r2SCAN+rVV10 run on SiO2(101) (α-cristobalite, 4.9 single silanols/nm²), band of the Si-O stretch of OH bonded to Hf and Si (one mode per cell) at the reacting site after the step O-H* + HfCp(NMe2)3 → O-Hf(NMe2)3* + CpH, slab model with a cell area of 1.6 nm² (remark: such values missed their lab check in r2SCAN+rVV10; the product may have lower forms) finished: harmonic frequency ω = 871 cm-1, ν̃_harm with H replaced by ²H = 869 cm-1